Computed values

r2SCAN+rVV10 gives KBiZn2Cl8 (R-3) a Zn 3d-band center vs. VBM (occupied states) of -5.34 eV, a n(Cl 3p) per atom summed over filled states of 5.6 and a Cl 3p-band center vs. VBM (occupied states) of -1.87 eV. r²SCAN gives NdRuAsO (P4/nmm) an As quadrupolar coupling constant C_Q (absolute value) of 44.2 MHz, an As NQR frequency ν_NQR (highest line) of 22.1 MHz, a V_zz at the O nucleus of 0.46 ×10²¹ V/m², an oxygen electric field gradient (EFG) asymmetry parameter of 0.00, an O quadrupolar coupling constant C_Q (absolute value) of 0.287 MHz and an O NQR frequency ν_NQR (highest line) of 0.086 MHz. r²SCAN predicts that HfVNi2Cu2Al2 (P-4m2) has an average QTAIM atomic volume of Hf of 13.1 Å3, an average QTAIM atomic volume of V of 10.3 Å3, an average QTAIM atomic volume of Ni of 17.1 Å3, an average QTAIM atomic volume of Cu of 15.7 Å3 and an average QTAIM atomic volume of Al of 8.4 Å3. r²SCAN predicts that ordered CaGa0.5Al0.5 (P4/mmm) has a n(Ga 4s) per atom summed over filled states of 1.6, a band center ε_4s − E_F of occupied Ga states of -5.88 eV, a n(Ga 4p) per atom summed over filled states of 2.7, a band center ε_4p − E_F of occupied Ga states of -1.49 eV, a n(Al 3p) per atom summed over filled states of 2.7 and a band center ε_3p − E_F of occupied Al states of -1.52 eV. r2SCAN+U shifted to the HSE06 gap predicts that Na6MnCl8 (Fm-3m) has a direct absorption edge (α = 10 μm⁻¹) of 6.67 eV, a 589 nm absorption coefficient due to k-conserving transitions of 0.00 per μm and a photovoltaic efficiency limit of a 0.5 μm film from direct optical transitions of 0.0 %. r2SCAN+U predicts that CsK2NpCl6 (P2_1/c) has a magnetisation μ_0M of 0.13 T. r2SCAN+rVV10 predicts that SrGdAuSe3 (Cmcm) has a computed energy band gap of 1.51 eV. r²SCAN gives SrCuZn2 (R-3m) a volume-normalized absorption cross section of a small nanosphere in water (400–700 nm) of 42 μm²/μm³ and a volume-normalized absorption cross section of a small nanosphere in water (700–1350 nm) of 4.9 μm²/μm³.